DFT results

Task: estimate the r²SCAN result for Pt3Cu4Zn (space group Immm).
Answer: D_calc 14.23 g/cm3, formation energy with respect to competing phases 25 meV per atom, cohesive energy 4.52 eV per atom and DOS(E_F) 0.33 per eV per atom

Q: What does r²SCAN give for Be36Ge(CN2)35N2 (space group I-42m)?
A: The D_calc is 2.20 g/cm3, the formation energy with respect to competing phases is 89 meV per atom and the cohesive energy is 5.72 eV per atom.

Task: estimate the r²SCAN+rVV10 result for anti-ThCr2Si2-type Gd2BiO2.
Answer: D_calc 9.00 g/cm3, formation energy with respect to competing phases -104 meV per atom, cohesive energy 6.28 eV per atom and DOS(E_F) 0.12 per eV per atom

Task: estimate the r²SCAN result for W3I7 (space group C2/c).
Answer: D_calc 6.16 g/cm3, formation energy with respect to competing phases -9 meV per atom and cohesive energy 3.52 eV per atom

When FeTe2 (Pnnm) is measured, the density is 8.094 g/cm³ (300 K) and the cohesive energy is 3.02 eV per atom (atomization enthalpy at 298 K, from formation enthalpy).
Q: What does r²SCAN give for FeTe2 (space group Pa-3)?
A: The D_calc is 6.96 g/cm3, the formation energy with respect to competing phases is 46 meV per atom, the cohesive energy is 3.11 eV per atom and the DOS(E_F) is 0.43 per eV per atom.

Q: What does OFR2 give for B2 TiCo?
A: The D_calc is 6.67 g/cm3 and the DOS(E_F) is 0.66 per eV per atom.

Q: What does r²SCAN+rVV10 give for GaAlAsP (space group Pmm2)?
A: The D_calc is 3.93 g/cm3, the formation energy with respect to competing phases is 23 meV per atom and the cohesive energy is 3.91 eV per atom.

Q: What does r²SCAN give for Y7Pd8AuBi8 (space group F-43m)?
A: The D_calc is 9.33 g/cm3, the formation energy with respect to competing phases is 66 meV per atom, the cohesive energy is 4.35 eV per atom and the DOS(E_F) is 0.28 per eV per atom.

Task: estimate the r²SCAN+rVV10 result for Mg5Te4S (space group I-4m2).
Answer: D_calc 3.57 g/cm3, formation energy with respect to competing phases 38 meV per atom and cohesive energy 3.34 eV per atom

Task: estimate the r²SCAN result for LiMg6ScO8 (space group P4/mmm).
Answer: D_calc 3.61 g/cm3, formation energy with respect to competing phases 23 meV per atom and cohesive energy 5.44 eV per atom

Q: What does r²SCAN give for MgPd2In3 (space group Cmcm)?
A: The D_calc is 7.76 g/cm3, the formation energy with respect to competing phases is 18 meV per atom, the cohesive energy is 3.36 eV per atom and the DOS(E_F) is 0.22 per eV per atom.

Q: What does r²SCAN give for ThZr2Co9 (space group R-3m)?
A: The D_calc is 9.35 g/cm3, the formation energy with respect to competing phases is 46 meV per atom, the cohesive energy is 5.13 eV per atom and the DOS(E_F) is 1.03 per eV per atom.

Task: estimate the r²SCAN+rVV10 result for AgGa32SiBi16P15 (space group P2) (nonmagnetic calculation).
Answer: D_calc 6.33 g/cm3 and cohesive energy 3.22 eV per atom

Task: estimate the r²SCAN result for TaWMo (space group Fmm2).
Answer: D_calc 15.57 g/cm3, formation energy with respect to competing phases 82 meV per atom, cohesive energy 7.25 eV per atom and DOS(E_F) 0.45 per eV per atom

Task: estimate the r²SCAN+rVV10 result for Sc3Tc (space group P63/mmc).
Answer: D_calc 4.89 g/cm3, formation energy with respect to competing phases 130 meV per atom, cohesive energy 4.85 eV per atom and DOS(E_F) 0.63 per eV per atom

Q: What does r²SCAN give for Pr6ZnN4 (space group Cmcm)?
A: The D_calc is 7.00 g/cm3, the formation energy with respect to competing phases is 31 meV per atom and the DOS(E_F) is 0.42 per eV per atom.